First-principles data

1. C2 Hf1 Nb1 (R3m): PET-OMat-S (machine-learned potential) V/N 12.3 Å3/atom